Calculated properties

compound & symmetry & system & functional & work function [eV] \\
\hline
hexagonal Fe₃Zr₂Ge & P6₃/mmc, #194 & (10-11)-oriented surface & DFT (r2SCAN) & 3.49 \\
trigonal Mg₂LaP₂ & P-3m1, #164 & (10-11)-oriented surface & DFT (PBEsol) & 2.55 \\
tetragonal GdLa₂Si₂ & P4/mbm, #127 & (100)-oriented surface & DFT (r2SCAN) & 2.73 \\
tetragonal Pt₄Ni₅ & I4/mmm, #139 & (211)-oriented surface & DFT (r2SCAN) & 4.77 \\
LiNb2O5 & Cmcm & (023) surface & DFT (r2SCAN) & 3.24 \\
hexagonal Cs₃O & P6₃/mcm, #193 & (21-32)-oriented surface & r2SCAN+rVV10 & 1.71 \\
trigonal Co₄Fe₃Ge₂ & P-3m1, #164 & (10-10)-oriented surface & DFT (r2SCAN) & 4.48 \\
NdZnBi2 & P4/nmm & (100) surface & r2SCAN+rVV10 & 4.05 \\